Computed values

Formula; Symmetry; Case; Theory; Remark; Static k value; observed
AgZnAsO4; I-4; -; DFT (r2SCAN); -; 7.7; -
BaSbO2Cl; Cmcm, #63; -; DFT (r2SCAN); -; 10.4; -
Cs2NaIrCl6; Fm-3m; -; r2SCAN+D3(BJ); -; 5.9; -
Cd2Zn4S3Se3; P3m1, #156; -; DFT (PBEsol); doubtful; 10.4; -
calcium zinc oxysulfide; P6_3mc, #186; +1.5% [11-20] uniaxial strain, lateral dimensions fixed; DFT (r2SCAN); -; 10.7; -
Zn3MoO6; R3; +2% biaxial strain in the (0001) plane, other dimensions held; DFT (PBEsol); -; 28.6; -
Be2CuGaS4; I-42m, #121; -; r2SCAN+D4; -; 8.3; -
CaSnSeO6; P312, #149; -; DFT (PBEsol); -; 10.6; -
Ba2SrH3O3Br3; R3, #146; uniaxial [11-20] strain of +1%; DFT (r2SCAN); -; 8.8; -
rhombohedral barium titanium oxide; R3m, #160; (11-20)-plane biaxial strain: -0.8%; DFT (r2SCAN); -; 46.1; unstrained BaTiO3 (trigonal, R3m): static permittivity = 500 (173 to 203 K, approximate, below 1e8 Hz)
CsTiO6Br; P312, #149; using the CsTiO6I cell parameters; DFT (PBEsol); doubtful; 14.2; -
NaLi2BrI2; I4/mmm; -; DFT (PBEsol); -; 15.7; -
Ti2Pt2GeSi; R3m, #160; (0001)-plane biaxial strain: -2%; DFT (r2SCAN); -; 21.6; -
Ag2LiRhH6; Fm-3m, #225; -; DFT-LDA; -; 25.0; -
Ba2AuP; Fm-3m, #225; (111)-plane biaxial strain: +0.75%; DFT (r2SCAN); -; 33.3; -
Ba4TlIn3Sb4; Cm, #8; -; DFT (PBEsol); doubtful; 19.2; -
BaB2SiSe6; P1, #1; -; DFT (PBEsol); -; 12.0; -
RbNaBr2; R-3m; -; DFT-LDA; -; 5.6; -
Sc2InAlN4; P2/m, #10; -; DFT (PBEsol); -; 48.7; -
BaSrAuO2I; C2/m, #12; -; DFT (r2SCAN); -; 8.4; -
barium zinc oxide; Cmcm, #63; (010)-plane biaxial strain: +1%; DFT (r2SCAN); -; 17.9; -
RbLi2F3; I4/mmm, #139; -; DFT (r2SCAN); -; 7.6; -
KCuAgBiCl6; R3, #146; -; DFT (r2SCAN); -; 7.9; -
BaCaZnSe3; Cmcm, #63; -; DFT (r2SCAN); -; 12.5; -